Calculated properties

Calculations on a Cu3Ni(111) slab (Pm-3m, #221) (thickness t = 4.1 Å) with PBE yield a density of states within about 0.2 eV of the Fermi level of 0.648 states/eV per atom.
Calculations on a slab model of the (001) surface of AlCu (ca. 13 Å thick, in the ordered crystal's own setting, outermost Cu sites occupied by Ag) with PBE yield a density of states within about 0.2 eV of the Fermi level of 0.301 states/eV per atom.
With PBEsol, we obtain for an InCu2Sb(11-20) slab (P-6m2, #187) (thickness t = 12.6 Å) a density of states within about 0.2 eV of the Fermi level of 0.389 states/eV per atom.
Calculations on a hcp lithium(0001) slab (P63/mmc, #194) (thickness t = 10.0 Å) with revPBE yield a density of states within about 0.2 eV of the Fermi level of 0.484 states/eV per atom.
Calculations on a SrIn2Al2(100) slab (Imm2, #44) (thickness t = 9.4 Å) with PBE yield a density of states within about 0.2 eV of the Fermi level of 0.485 states/eV per atom.
With PBE, we obtain for a CsCl-type ZrRu(110) slab (thickness t = 13.7 Å) a density of states within about 0.2 eV of the Fermi level of 0.601 states/eV per atom.
With PBE, we obtain for a RuRh(11-20) slab (R-3m, #166) (thickness t = 6.7 Å) a density of states within about 0.2 eV of the Fermi level of 1.597 states/eV per atom.
With LDA (VWN), we obtain for L12 FePd3 (Pm-3m) a density of states within about 0.2 eV of the Fermi level of 1.035 states/eV per atom, a mean Fermi velocity of 2.740 10⁵ m/s, a spin polarisation near the Fermi level of -48.71 % and a largest spin moment on one atom of 3.276 μB. As measured, it has an ordered moment of 3 μB (Cu3Au (L1_2) type, ordered, for Fe, extrapolated to 0 K, neutron diffraction and magnetization).
Calculations on a 2D form of ScSbSeTe2 (R3m, #160) (number of layers: 3) with PBE+D3(BJ) (remark: doubtful) yield a density of states within about 0.2 eV of the Fermi level of 0.208 states/eV per atom.
Calculations on a Li2IrGa(110) slab (F-43m, #216) (thickness t = 6.3 Å) with r2SCAN yield a density of states within about 0.2 eV of the Fermi level of 0.216 states/eV per atom.
With PBE, we obtain for W2Si3Ge (Amm2, #38) a density of states within about 0.2 eV of the Fermi level of 0.128 states/eV per atom.
Calculations on a PdNiGe2(100) slab (Pmn21, #31) (thickness t = 7.0 Å) with PBE yield a density of states within about 0.2 eV of the Fermi level of 0.461 states/eV per atom.